r2SCAN gives Ga2Ti7O6 [C2/m] a F_vib including zero-point energy at 50 K of 60 meV/atom, a F_vib including zero-point energy at 100 K of 59 meV/atom, a F_vib including zero-point energy at 200 K of 51 meV/atom, a F_vib including zero-point energy at 298 K of 35 meV/atom, a F_vib including zero-point energy at 600 K of -51 meV/atom and a F_vib including zero-point energy at 1000 K of -223 meV/atom.